Formula & Space group & Theory & Volume [Å³ per atom] \\
\hline
BaTlIO$_6$ & P312 & HSE06 hybrid DFT & 17 \\